DFT results

At the r²SCAN+rVV10 level, a loss peak (mostly the O-H stretch of OH bonded to Si; the higher in wavenumber of 2 such) in the infrared difference spectrum (after less before, reacting groups only, field normal to the surface, 20 cm-1 line width) of the step O-H* + Si(nPr)(OMe)3 → O-Si(OMe)3* + C3H8 on SiO₂ (amorphous, surface OH: 4.1 nm⁻²) (A_cell = 1.5 nm²) (remark: such values missed their lab check in r2SCAN+rVV10; one small patch, and a learned potential made the glass; the product may have lower forms) shows a harmonic vibrational frequency of 3861 1/cm.
At the DFT (PBEsol) level, the band of the antisymmetric N-H stretch of NH2 bonded to Si (one mode per cell) at the reacting site after the step N-H* + Hf(NMe2)4 → N-Hf(NMe2)3* + HNMe2 on β-Si₃N₄(0001) surface terminated with 6.0 NH₂ and 6.0 NH per nm² (A_cell = 1.5 nm²) (remark: such values missed their lab check in r2SCAN+rVV10; the product may have lower forms) shows a harmonic vibrational frequency of 3485 1/cm.
According to RPBE at r²SCAN's lattice, a vacancy of O next to interstitial H in HfO2 (Pca21) (charge -1, at a 4-fold site of O, C1 symmetry, local vibrational mode: the 3rd highest of 3) has a harmonic frequency of 1005 1/cm.
According to r²SCAN+rVV10, the band of the Ru-O stretch of O bonded to Mo and Ru (mixed with the Mo-Cl stretch of Cl bonded to Mo; the higher in wavenumber of 2 such; one mode per cell) at the reacting site before the step MoO2Cl* → MoO2* + Cl* (earlier: MoO2Cl2 dissociates at its bond to Cl) on Ru(0001) with no preadsorbed species (A_cell = 1.0 nm²) (remark: such values missed their lab check in r2SCAN+rVV10) has a harmonic vibrational frequency of 433 1/cm.
At the DFT (PBEsol) level, the band of the twist of BH2 bonded to two Ge (mixed with the wag of H bonded to B and Ge; one mode per cell) at the reacting site after the step B2H6(g) → BH3* + BH3(g) (at two bonded surface atoms (bare Ge and bare Ge)) on otherwise H-covered Si(110) (1.3 nm² cell) (remark: the product may have lower forms) shows a harmonic vibrational frequency of 908 1/cm.
At the r²SCAN+rVV10 level, the band of the O-H stretch of OH bonded to Hf (3 modes per cell) at the reacting site before the step O-H* + O-Hf(OH)3* → (O)2Hf(OH)2* + H2O (earlier: HfCl4 binds at O-H and loses Cl as HCl, then H2O replaces the grafted group's Cl with OH, releasing HCl (three times)) on hydroxylated α-Al2O3(0001), with 15.3 bridging OH per nm² (1.4 nm² cell) (remark: such values missed their lab check in r2SCAN+rVV10) shows an intensity-weighted harmonic frequency ΣI_iω_i/ΣI_i of 3852 1/cm, an anharmonic frequency (Morse estimate) of 3666 1/cm and a harmonic wavenumber ν̃ of the deuterated analogue (D instead of H) of 2805 1/cm.
According to DFT (PBEsol), the band of the antisymmetric C-H stretch of CH3 bonded to N (the lower in wavenumber of 2 such; 2 modes per cell) at the reacting site before the step O-H* + O-SiMe2(NMe2)* → (O)2SiMe2* + HNMe2 (earlier: SiMe2(NMe2)2 binds at O-H and loses NMe2 as HNMe2) on InGaZnO₄ (amorphous, surface OH: 6.9 nm⁻²) (A_cell = 1.2 nm²) (remark: such values missed their lab check in r2SCAN+rVV10; one small patch, and a learned potential made the glass) has an intensity-weighted harmonic frequency ΣI_iω_i/ΣI_i of 2962 1/cm.